formula, symmetry, system, functional, result
tetragonal RbMg4P2Sb, P4/mmm, -, PET-OMat-S (machine-learned potential), lowest optical phonon frequency at Γ (imaginary shown as negative) 22.04 cm^-1; average κ_L at 300 K 1.320 W m⁻¹ K⁻¹; κ_L perpendicular to c at 300 K 1.845 W m⁻¹ K⁻¹; lattice thermal conductivity parallel to c (300 K) 0.271 W m⁻¹ K⁻¹; average lattice thermal conductivity of the isotopically pure crystal at 300 K 1.351 W m⁻¹ K⁻¹
rhombohedral GeAs2S2Te2, R3m, -, vdW-DF3-opt1, lowest optical phonon frequency at Γ (imaginary shown as negative) 24.44 cm^-1
cubic Ca3AlO, Pm-3m, -, LDA, lowest optical phonon frequency at Γ (imaginary shown as negative) 146.2 cm^-1
tetragonal NaTiSe2, I-4m2, -, PBEsol, lowest optical phonon frequency at Γ (imaginary shown as negative) 47.95 cm^-1
FePdNi, I4mm, -, EAM (force field), lowest optical phonon frequency at Γ (imaginary shown as negative) 139.1 cm^-1
rhombohedral ordered Hg0.75Cd0.25Se, R3m, on the lattice of Hg3ZnSe4, r2SCAN, lowest optical phonon frequency at Γ (imaginary shown as negative) 11.90 cm^-1
Pd4Au4Ge, I4/mmm, -, HSE06, lowest optical phonon frequency at Γ (imaginary shown as negative) 64.63 cm^-1
trigonal ordered PbGe0.5Sn0.5, P3m1, -1.6% biaxial strain in the (0001) plane, PBEsol, lowest optical phonon frequency at Γ (imaginary shown as negative) 17.89 cm^-1